Computed values

V on Zn's site in Cu2ZnSiTe2S2 (C2) (in the growth that favours it most) was studied in r2SCAN with HSE06 band edges, where its formation energy in the +2 charge state with the Fermi level at the valence band maximum equals 0.84 eV, its formation energy in the +1 charge state with the Fermi level at the valence band maximum equals 0.43 eV, its formation energy in the 0 charge state with the Fermi level at the valence band maximum equals 1.11 eV, its formation energy in the -1 charge state with the Fermi level at the valence band maximum equals 2.91 eV, its formation energy in the -2 charge state with the Fermi level at the valence band maximum equals 5.04 eV and its formation energy in the -3 charge state with the Fermi level at the valence band maximum equals 7.00 eV.
A titanium interstitial defect in ZnSe was studied in HSE (remark: further charges may be stable), where its no-phonon line energy for hole trapping by the defect in charge state +1 equals 1.60 eV, its relaxation energy for hole capture in charge state +1 equals 0.27 eV, its mean phonon energy Eph for capture of a hole by the +1 charge state equals 25 meV, its lower limit on the Huang–Rhys factor for hole capture by a center of charge +1 equals 10.7, its classical NMP hole-capture barrier (initial charge state +1) equals 1.63 eV and its vertical emission energy for radiative hole capture by the +1 state equals 1.33 eV.
Within r²SCAN, the (100) face of cubic ScCo (Pm-3m, cubic) (outermost layer half a plane of Co, subsurface Sc) is found to have a m_loc of the uppermost Co sites of 1.18 μB.
F on O's site in CuMgVO4 (Cmcm) (site 8g at 0.25 0.02 0.25) was studied in r2SCAN with HSE06 band edges (remark: further charges may be stable), where its no-phonon line energy for hole trapping by the defect in charge state 0 equals 1.44 eV, its relaxation energy for hole capture in charge state 0 equals 0.49 eV, its mean phonon energy Eph for capture of a hole by the 0 charge state equals 66 meV, its lower limit on the Huang–Rhys factor for hole capture by a center of charge 0 equals 7.5, its classical NMP hole-capture barrier (initial charge state 0) equals 0.46 eV and its vertical emission energy for radiative hole capture by the 0 state equals 0.95 eV.
Within HSE, a disordered solid solution of ScxY1−xVO4 (x = 0.375) (I41/amd, tetragonal) is found to have a bandgap calculated with spin–orbit coupling (SOC) of 4.33 eV and a calculated bandgap bowing coefficient b of 0.14 eV.
Within r2SCAN+rVV10 with HSE06 band edges, Si on Se's site in Ca2SiSe4 (Pnma) (site 8d at 0.17 0.54 0.26, in the growth that favours it most) (remark: further charges may be stable) is found to have a formation energy in the -2 charge state with the Fermi level at the valence band maximum of 8.91 eV.
The (100) face of orthorhombic Rb2CuBr2Cl2 (Cmce, orthorhombic) (outermost layer Br, subsurface Rb) was studied in r2SCAN+rVV10, where its E_surf equals 0.14 J m-2.
Within r2SCAN+rVV10, the (001) face of tetragonal InBi (P4/nmm, tetragonal) (outermost layer Bi, subsurface 2 In) is found to have an E_surf of 0.32 J m-2.
Zr on Si's site in beta-Si3N4 (P63/m) was studied in HSE, where its total magnetic moment in charge state 0 equals 0 μB and its total magnetic moment in charge state -1 equals 1 μB.
hexagonal NbP (P-6m2, hexagonal) was studied in r²SCAN, where its atomic volume equals 16.0 A^3/atom.
Within r2SCAN with HSE06 band edges, the bismuth vacancy in orthorhombic Ca2AgBiS4 (Fmm2, orthorhombic) (in the growth limit that most favours this defect) is found to have a midgap formation energy of 0.12 eV.
Within r²SCAN, rhombohedral NpB2C (R-3m, rhombohedral) is found to have a magnetic moment per atom of 0.00 μ_B/atom.
Within HSE, the (100) surface of RbAuSe (Cmcm) (ending in RbAuSe over RbAuSe, from the bulk band edges) is found to have an ionization potential of 4.83 eV.
A dilute Zn impurity in C54-TiSi2 was studied in r²SCAN (remark: it replaces Si; with a chemical potential of 0.0 eV for the replaced atom), where its solution energy relative to the elemental solute equals 1.10 eV.
A substitutional fluorine impurity at the oxygen site in orthorhombic ZnTa2O6 (Wyckoff 8d, x = 0.22, y = 0.46, z = 0.57) was studied in r2SCAN with HSE06 band edges, where its (+1/0) defect level above the top of the valence band equals 4.63 eV and its (+1/0) defect level below the bottom of the conduction band equals 0.02 eV.
Within r2SCAN+rVV10 with HSE06 band edges, the oxygen vacancy in triclinic C4H8Li2O8 (P-1, triclinic) (Wyckoff 2i, x = 0.47, y = 0.02, z = 0.72, at equilibrium with the decomposition phases) (remark: further charges may be stable) is found to have a midgap formation energy of 0.30 eV.
Within r²SCAN, the (100) surface of TaMnP (Pnma) (ending in half a plane of Ta over Ta and, on the other side, ending in half a plane of Ta over Mn) is found to have an average surface energy of 2.48 J m-2 and a tensile surface stress averaged over both faces and all in-plane directions of 0.6 N/m.
Within HSE, La on Hf's site next to Sc on Hf's site in HfZrO4 (Pc) (an ordered alloy) (remark: the host may rearrange around La_Hf–Sc_Hf(+2); shallow levels aren't counted) is found to have a highest stable charge state q_max of 2 e.
A substitutional chlorine impurity at the oxygen site in orthorhombic SnB4O7 (Pmn21, orthorhombic) (Wyckoff position 2a (0, 0.77, 0.34)) was studied in DD-RSH-CAM (remark: further charges may be stable), where its (+1/0) defect level above the top of the valence band equals 5.07 eV, its (+1/0) defect level below the bottom of the conduction band equals 0.82 eV, its (0/-1) defect level above the top of the valence band equals 5.45 eV and its (0/-1) defect level below the bottom of the conduction band equals 0.44 eV.
The (001) face of monoclinic Ca5Si2N6 (C2/m, monoclinic) (outermost layer half a plane of Ca, subsurface Si) was studied in r²SCAN (remark: The ionisation energy lies outside the usual range, so it may be wrong), where its empty surface state depth below EC equals 2.10 eV and its average surface stress (fxx + fyy)/2 (positive in tension) equals -1.0 N/m.
Within HSE, a substitutional erbium impurity at the magnesium site in orthorhombic MgSnN2 (Pna21, orthorhombic) (remark: 4f levels left out) is found to have a (+1/0) defect level above the top of the valence band of 2.24 eV and a (+1/0) defect level below the bottom of the conduction band of 0.03 eV.
Within r²SCAN, a substitutional lithium impurity at the gallium site complexed with a substitutional sulfur impurity at the oxygen site in beta-Ga2O3 (C2/m, monoclinic) (remark: Li_Ga–S_O(+4) has rearranged away from the named sites) is found to have a (+4/+2) defect level above the top of the valence band of 1.39 eV.
The (110) face of cubic Ag3Sn2Ge3P6 (I-43m, cubic) (outermost layer 2 Ag, subsurface Ge2P3, from the bulk band edges) was studied in r²SCAN, where its electron affinity (EA) equals 4.41 eV.
Mg on In's site in InGaAlSb3 (Imm2) was studied in HSE, where its (0/-1) defect level above the top of the valence band equals 0.02 eV and its (0/-1) defect level below the bottom of the conduction band equals 0.93 eV.